Relaxed structures from a DFT study of the gas-phase ligand exchange TiHCl3 + SiH4 → TiH2Cl2 + SiH3Cl

They can include metastable forms and fragments. Learned potentials proposed many of the starting structures.

The products' complex (3 Cl, 5 H, 1 Si and 1 Ti atoms, singlet), relaxed in ωB97X-D3(BJ):
10
pbc="F F F"
Ti -0.76 1.133 -0.861
Cl 0.411 0.865 1.375
Cl 0.969 1.771 -2.066
Cl -2.427 2.406 -0.195
H -1.512 0.126 -1.912
Si 0.944 -1.154 1.077
H 1.54 -1.274 -0.264
H 1.958 -1.386 2.131
H -0.256 -1.977 1.3
H -0.867 -0.508 -0.585
